DFT results

Zr5Pb3Sb (P63/mcm), In substituting for Pb, 1 in 12 by LDA → near-Fermi-level density of states (DOS, window half-width ≈ 0.4 eV) 0.561 states/eV per atom
Pb3Ga3Ge2SbO14 (P321), Pb-site Cu (CuPb), 1 in 6 by r2SCAN+rVV10 → total spin magnetic moment of the cell 1 μ_B, maximum spin magnetic moment on a single atom 0.675 μ_B